W2PtNi (Pmmm) (biaxial ε_∥ = +0.5%, (001) plane) was studied in EAM (force field) (remark: without LO-TO splitting), where its highest zone-center phonon equals 208 cm-1.